Computed values

At the HSE06 ΔSCF on r2SCAN+rVV10 geometries level, a surface O atom (bonded to Ga and In, and to In of the adsorbate; 2.0 Å below the adsorbate-free surface's top heavy atom; one of 2 alike) beside the adsorbed product of the step O-InCl2* + H2O → O-InCl(OH)* + HCl (earlier: InCl3 monomer binds at O-H and loses Cl as HCl) on amorphous InGaZnO4 with 6.9 OH per nm² (coverage 0.86 per nm²) (remark: its lab check passed, but had no case like this; one small patch, and a learned potential made the glass; the surface is metastable, as it has a lower form; the product may have lower forms) shows a binding energy E$_b$ of the oxygen 1s level with respect to the vacuum level of the surface without adsorbates (calibrated to one measured line) of 535.02 eV and an oxygen 1s core-electron binding energy shift (ΔCEBE) from the same level in the substrate of 0.48 eV.
According to PBEsol ΔSCF on r2SCAN+rVV10 geometries, a surface O atom (bonded to 4 Zn; 1.6 Å below the adsorbate-free surface's top heavy atom) beside intact adsorbed aniline on wurtzite ZnO(10$\bar{1}$0) fluorinated to 11.9 F/nm² (coverage 0.75 per nm²) (remark: its lab check passed, but had no case like this; the surface is metastable, as it has a lower form; a bond of the surface opens) has a binding energy E$_b$ of the oxygen 1s level with respect to the vacuum level of the surface without adsorbates (calibrated to one measured line) of 537.32 eV and an oxygen 1s core-electron binding energy shift (ΔCEBE) from the same level in the substrate of 0.13 eV.
According to RPBE ΔSCF on r2SCAN+rVV10 geometries, an O atom (in C6H5CoO; bonded to C) of the adsorbed product of the step CoCp(CO)2 → Co(C5H5)(CO)* + CO* on bare Al(111) surface (coverage 0.91 per nm²) (remark: its lab check passed, but had no case like this; the product may have lower forms) has an O 1s core-level binding energy relative to E$_F$ (calibrated against one experimental peak) of 532.35 eV.
According to HSE06 ΔSCF on r2SCAN+rVV10 geometries, a surface O atom (bonded to 2 Al, and to Al of the adsorbate; level with the adsorbate-free surface's top heavy atom; one of 2 alike) beside the adsorbed product of the step O-H* + O-AlEt2* → (O)2AlEt* + C2H6 (earlier: AlEt3 monomer binds at O-H and loses Et as C2H6) on hydroxylated α-Al2O3(0001), with 15.3 bridging OH per nm² (coverage 0.73 per nm²) (remark: its lab check passed, but had no case like this; the product may have lower forms) has a binding energy E$_b$ of the oxygen 1s level with respect to the vacuum level of the surface without adsorbates (calibrated to one measured line) of 533.98 eV and an oxygen 1s core-electron binding energy shift (ΔCEBE) from the same level in the substrate of -0.17 eV.
At the r2SCAN ΔSCF on r2SCAN+rVV10 geometries level, an O atom (bonded to C, and to Hf of the surface; one of 3 alike) of intact adsorbed dicobalt hexacarbonyl tert-butylacetylene on surface-hydroxylated m-HfO$_2$($\bar{1}$11) (2.3 OH_t and 2.3 OH_br per nm²) (coverage 0.76 per nm²) (remark: its lab check passed, but had no case like this; less sure, as electrons probably drifted into a level that the hole pulls down) shows a binding energy E$_b$ of the oxygen 1s level with respect to the vacuum level of the surface without adsorbates (calibrated to one measured line) of 539.37 eV, an oxygen 1s core-electron binding energy shift (ΔCEBE) from the same level in the substrate of 4.17 eV and a core-hole screening contribution to the O 1s BE shift relative to the substrate signal of 0.65 eV.
According to HSE06 ΔSCF on r2SCAN+rVV10 geometries, a surface O atom (bonded to 2 Si, and to Zr of the adsorbate; 0.6 Å below the adsorbate-free surface's top heavy atom) beside intact adsorbed Zr(NEtMe)4 on dried amorphous SiO2, with strained, exposed Si and 1.4 free OH per nm² (coverage 0.69 per nm²) (remark: its lab check passed, but had no case like this; one small patch, and a learned potential made the glass; the surface is metastable, as it has a lower form; at best metastable, as a reacted form is lower) has a binding energy E$_b$ of the oxygen 1s level with respect to the vacuum level of the surface without adsorbates (calibrated to one measured line) of 537.02 eV and an oxygen 1s core-electron binding energy shift (ΔCEBE) from the same level in the substrate of -1.14 eV.
At the r2SCAN ΔSCF on r2SCAN+rVV10 geometries level, an O atom (in C11H19O2; bonded to C, and to Zr of the surface; accepting an H bond from O; one of 2 alike) of reacted 2,2,6,6-tetramethyl-3,5-heptanedione (enol) (split into C11H19O2 (on Zr) and H (on O)) on hydroxylated monoclinic ZrO2(-111), with 4.5 bridging OH per nm² (coverage 0.56 per nm²) (remark: its lab check passed, but had no case like this; other products may be lower) shows a binding energy E$_b$ of the oxygen 1s level with respect to the vacuum level of the surface without adsorbates (calibrated to one measured line) of 536.30 eV, an oxygen 1s core-electron binding energy shift (ΔCEBE) from the same level in the substrate of 1.64 eV, an initial-state contribution to the substrate-referenced oxygen 1s binding-energy shift of 0.90 eV and a core-hole screening contribution to the O 1s BE shift relative to the substrate signal of 0.74 eV.
At the PBEsol ΔSCF on r2SCAN+rVV10 geometries level, a surface O atom (bonded to 2 Cu, and to Si of the adsorbate; 0.1 Å above the adsorbate-free surface's top heavy atom) beside reacted Si2H6 (split into SiH3 (on Cu and O) and SiH3 (on Cu)) on bare Cu$_2$O (111) substrate (coverage 0.81 per nm²) (remark: its lab check passed, but had no case like this; another termination may be more stable; the surface is metastable, as it has a lower form; includes a rearrangement of the slab; other products may be lower) shows a binding energy E$_b$ of the oxygen 1s level with respect to the vacuum level of the surface without adsorbates (calibrated to one measured line) of 536.39 eV and an oxygen 1s core-electron binding energy shift (ΔCEBE) from the same level in the substrate of 0.38 eV.
According to r2SCAN ΔSCF on r2SCAN+rVV10 geometries, an O atom (bonded to C, and to Pt of the surface) of intact adsorbed HCOOH on bare Pt(111) surface (coverage 0.94 per nm²) has an O 1s core-level binding energy relative to E$_F$ (calibrated against one experimental peak) of 531.94 eV.
According to RPBE ΔSCF on r2SCAN+rVV10 geometries, a surface O atom (bonded to 3 Mo, and to Hf of the adsorbate; 0.2 Å above the adsorbate-free surface's top heavy atom) beside intact adsorbed HfCp2Cl2 on Mo(110), with half a layer of O in threefold hollows (2×1) (coverage 0.89 per nm²) (remark: its lab check passed, but had no case like this) has an O 1s core-level binding energy relative to E$_F$ (calibrated against one experimental peak) of 530.74 eV.
At the HSE06 ΔSCF on r2SCAN+rVV10 geometries level, a surface O atom (bonded to H and 2 La, and to Zr of the adsorbate; level with the adsorbate-free surface's top heavy atom) beside the adsorbed product of the step O-Zr(NMe2)3* + H2O → O-Zr(NMe2)2(OH)* + HNMe2 (earlier: Zr(NMe2)4 binds at O-H and loses NMe2 as HNMe2) on hydroxylated hexagonal La2O3(0001), with 10.0 OH per nm² (coverage 0.83 per nm²) (remark: its lab check passed, but had no case like this; one of several forms of this termination; the surface is metastable, as it has a lower form; the product may have lower forms; a little less sure, as it converged slowly) shows a binding energy E$_b$ of the oxygen 1s level with respect to the vacuum level of the surface without adsorbates (calibrated to one measured line) of 534.71 eV.
According to PBEsol ΔSCF on r2SCAN+rVV10 geometries, a surface O atom (bonded to 2 Ta, and to Hf of the adsorbate; 1.9 Å below the adsorbate-free surface's top heavy atom; one of 2 alike) beside the adsorbed product of the step O-Hf(C5H5)(NMe2)2* + H2O → O-Hf(C5H5)(NMe2)(OH)* + HNMe2 (earlier: HfCp(NMe2)3 binds at O-H and loses NMe2 as HNMe2) on amorphous Ta2O5 with 4.7 OH per nm² (coverage 0.79 per nm²) (remark: its lab check passed, but had no case like this; one small patch, and a learned potential made the glass; the surface is metastable, as it has a lower form; the product may have lower forms) has a binding energy E$_b$ of the oxygen 1s level with respect to the vacuum level of the surface without adsorbates (calibrated to one measured line) of 535.46 eV and an oxygen 1s core-electron binding energy shift (ΔCEBE) from the same level in the substrate of 0.12 eV.
At the HSE06 ΔSCF on r2SCAN+rVV10 geometries level, an O atom (bonded to H and C; donating an H bond to F) of intact adsorbed acetic acid on fluorinated anatase TiO$_2$(101) surface holding 5.2 bridging and 5.2 terminal F per nm² (coverage 0.86 per nm²) (remark: its lab check passed, but had no case like this) shows a binding energy E$_b$ of the oxygen 1s level with respect to the vacuum level of the surface without adsorbates (calibrated to one measured line) of 540.73 eV and an oxygen 1s core-electron binding energy shift (ΔCEBE) from the same level in the substrate of 3.20 eV.
At the PBEsol ΔSCF on r2SCAN+rVV10 geometries level, a surface O atom (bonded to Ge, and to Ta of the adsorbate; level with the adsorbate-free surface's top heavy atom) beside the adsorbed product of the step O-H* + Ta(NMe2)5 → O-Ta(NMe2)4* + HNMe2 on OH/H-terminated Ge(100)-(2×1) (one of each per dimer, all OH on the same side of the dimer row) (coverage 0.78 per nm²) (remark: its lab check passed, but had no case like this; the product may have lower forms) shows a binding energy E$_b$ of the oxygen 1s level with respect to the vacuum level of the surface without adsorbates (calibrated to one measured line) of 534.49 eV.
According to PBEsol ΔSCF on r2SCAN+rVV10 geometries, a surface O atom (bonded to W of the adsorbate; accepting an H bond from O; 1.6 Å above the adsorbate-free surface's top heavy atom) beside reacted WF6 (turned into F6OW (with O from the slab, on Al)) on AlN(10-10), with one OH on each top Al and one H on each top N (coverage 1.08 per nm²) (remark: its lab check passed, but had no case like this; the surface is metastable, as it has a lower form; other products may be lower) has a binding energy E$_b$ of the oxygen 1s level with respect to the vacuum level of the surface without adsorbates (calibrated to one measured line) of 536.64 eV.
At the r2SCAN ΔSCF on r2SCAN+rVV10 geometries level, an O atom (in C5H7O2, which has no bond to the surface; bonded to C; accepting 3 H bonds from N; one of 2 alike) of reacted acetylacetone (enol) (split into C5H7O2 (with no bond to the surface) and H (on N)) on NH$_2$/NH-terminated β-Si$_3$N$_4$(10$\bar{1}$0) with 4.5 NH$_2$ nm⁻² and 4.5 NH nm⁻² (coverage 0.76 per nm²) (remark: its lab check passed, but had no case like this; other products may be lower) shows a binding energy E$_b$ of the oxygen 1s level with respect to the vacuum level of the surface without adsorbates (calibrated to one measured line) of 534.88 eV.
According to r2SCAN ΔSCF on r2SCAN+rVV10 geometries, an O atom (bonded to 2 Si of the surface) of reacted RuO4 (split into ORu (on Ge and Si), 2 × O (on Ge and Si) and O (on Si)) on bare Si$_{0.5}$Ge$_{0.5}$(100) in the p(2×2) buckled-dimer reconstruction (coverage 0.82 per nm²) (remark: its lab check passed, but had no case like this; one random arrangement of the alloy; other products may be lower) has a binding energy E$_b$ of the oxygen 1s level with respect to the vacuum level of the surface without adsorbates (calibrated to one measured line) of 536.46 eV.
At the r2SCAN ΔSCF on r2SCAN+rVV10 geometries level, an O atom (in C10H9Co2O4; bonded to C; O-C 1.17 Å; one of 2 alike) of reacted dicobalt hexacarbonyl tert-butylacetylene (split into C10H9Co2O4 (on Ir), 2 × CO (on Ir) and H (on Ir)) on bare Ir(111) surface (coverage 0.63 per nm²) (remark: its lab check passed, but had no case like this; other products may be lower) shows an O 1s core-level binding energy relative to E$_F$ (calibrated against one experimental peak) of 530.94 eV.
According to PBEsol ΔSCF on r2SCAN geometries, an O atom (bonded to 1 Al at 1.93 Å, 2 Hf at 2.10 to 2.16 Å and 1 Mo at 2.33 Å; bonded to the added Al; 1.6 Å into the monoclinic HfO2(010) from the electrode's outer plane) at Al on Mo's site (in the electrode's outer plane) in a stack of Mo(110)-electrode/monoclinic HfO$_2$(010)/Mo(110)-electrode structure (remark: atoms' shifts narrowly missed their lab check; one small model of the interface; the oxide's binding energies are probably too high) has an O 1s BE (vs. E$_F$, calibrated to one measured line) of 531.12 eV.
At the HSE06 ΔSCF on r2SCAN+rVV10 geometries level, a surface O atom (bonded to 3 In, and to Si of the adsorbate; 0.2 Å above the adsorbate-free surface's top heavy atom) beside reacted SiF4 (split into F3Si (on O) and F (on In)) on pristine bixbyite-type In$_2$O$_3$(111) (coverage 0.56 per nm²) (remark: its lab check passed, but had no case like this; other products may be lower) shows a binding energy E$_b$ of the oxygen 1s level with respect to the vacuum level of the surface without adsorbates (calibrated to one measured line) of 536.75 eV and an oxygen 1s core-electron binding energy shift (ΔCEBE) from the same level in the substrate of 1.85 eV.
According to PBEsol ΔSCF on r2SCAN geometries, an O atom (bonded to 3 Al at 1.83 to 1.91 Å; 4.1 Å into the amorphous Al2O3 from the electrode's outer plane) in a stack of Pt(111)/a-Al$_2$O$_3$/Pt(111) (remark: atoms' shifts narrowly missed their lab check; one small model of the interface; the oxide's binding energies are probably too high) has an O 1s BE (vs. E$_F$, calibrated to one measured line) of 530.05 eV.
At the r2SCAN ΔSCF on r2SCAN+rVV10 geometries level, an O atom (bonded to H and C, and to Ru of the surface; donating an H bond to O) of intact adsorbed 2,2,6,6-tetramethyl-3,5-heptanedione (enol) on bare Ru(0001) surface (coverage 0.63 per nm²) (remark: its lab check passed, but had no case like this) shows an O 1s core-level binding energy relative to E$_F$ (calibrated against one experimental peak) of 531.98 eV.
According to HSE06 ΔSCF on r2SCAN+rVV10 geometries, a surface O atom (bonded to H and Ga, and to Hf of the adsorbate; donating an H bond to O; level with the adsorbate-free surface's top heavy atom) beside reacted Hf(NMe2)4 (split into C6H18HfN3 (on O) and C2H7N (with H from the slab, with no bond to the surface)) on GaN(10$\bar{1}$0) with one OH on each surface Ga atom and one H on each surface N atom (coverage 1.01 per nm²) (remark: its lab check passed, but had no case like this; other products may be lower) has a binding energy E$_b$ of the oxygen 1s level with respect to the vacuum level of the surface without adsorbates (calibrated to one measured line) of 536.62 eV.
At the r2SCAN ΔSCF on r2SCAN+rVV10 geometries level, an O atom (in C5MoO5; bonded to C; O-C 1.16 Å; one of 3 alike) of reacted Mo(CO)6 (split into C5MoO5 (on Pd) and CO (on Pd)) on bare Pd(111) (coverage 0.95 per nm²) (remark: its lab check passed, but had no case like this; other products may be lower) shows an O 1s core-level binding energy relative to E$_F$ (calibrated against one experimental peak) of 531.27 eV.
At the PBEsol ΔSCF on r2SCAN+rVV10 geometries level, an O atom (bonded to C and Si, and to Ti of the surface; O-C 1.42 Å, O-Si 1.78 Å, O-surface Ti 2.10 Å; one of 2 alike) of intact adsorbed Si(OEt)4 on bare TiN (100) substrate (coverage 0.86 per nm²) (remark: its lab check passed, but had no case like this; the hole is probably overscreened in this small cell) shows an O 1s core-level binding energy relative to E$_F$ (calibrated against one experimental peak) of 532.84 eV.
At the PBEsol ΔSCF on r2SCAN+rVV10 geometries level, an O atom (in C3H7O; bonded to C, and to Si of the surface) of reacted acetone (turned into C3H7O (with H from the slab, on Si)) on Si(111), with one H on each top Si atom (coverage 0.87 per nm²) (remark: other products may be lower) shows a binding energy E$_b$ of the oxygen 1s level with respect to the vacuum level of the surface without adsorbates (calibrated to one measured line) of 536.17 eV.